Calculated properties

According to TASK, oxygen vacancy with 2 incorporated hydrogen atoms near the interface of amorphous Al2O3 on amorphous SiO2 (1.2 Å into the amorphous Al2O3 from interface 1) (remark: one site in one model; the passivant doesn't stay bonded at the defect; includes a wider rearrangement of the stack; an unsure charge correction; the same calculation in HSE06 missed its lab check) has a transition level above valence band of amorphous Al2O3 (+4/+2) of 2.14 eV.